Formula  Symmetry  Theory  Result
Sb3S2  #166  WC  lowest Γ-point phonon frequency excluding acoustic modes (imaginary reported as negative) 48.24 cm⁻¹
HfAu4Al3  P4/mmm  DFT (PBEsol)  lowest Γ-point phonon frequency excluding acoustic modes (imaginary reported as negative) 21.56 cm⁻¹
Ni2LaMgSb2  #164  DFT (PBEsol)  lowest Γ-point phonon frequency excluding acoustic modes (imaginary reported as negative) 77.88 cm⁻¹
AlGa2ScN4  #111  DFT (PBEsol)  lowest Γ-point phonon frequency excluding acoustic modes (imaginary reported as negative) 181.5 cm⁻¹; mean electronic dielectric constant ε_∞ 6.008; n_avg (long-wavelength limit, mean over directions) 2.451; birefringence n_∥ − n_⊥ relative to the optic axis -0.022